First-principles data

| Crystal | Symmetry | System | Method | Remark | Result | experiment |
|---|---|---|---|---|---|---|
| barium carbodiimide | R-3m | +1% biaxial (0001) strain at constant perpendicular cell length | r²SCAN | - | strain energy E_s 0.938 meV per atom; avg. in-plane stress (+ = tension) 1.011 GPa | - |
| Cd3SnS2Se2 | Cmmm | - | HSE | - | calculated VBM–CBM gap 0.00 eV | - |
| BaMoPO6 | P312 | - | HSE | not the ground state | highest spin moment of any atom 0.618 μB | - |
| NdPt2 | Fd-3m | - | PBEsol+SOC | - | magnetic moment 1.08 μB/atom | saturation moment per atom 0.703 μB |